First-principles data

hexagonal Na3Sb by DFT (LDA) -> hole effective mass m_h* harmonically averaged over directions 0.199 m_0
tetragonal LuRu2Si2 in I4/mmm, no. 139 by DFT-PBE -> theoretical E_g 0.00 eV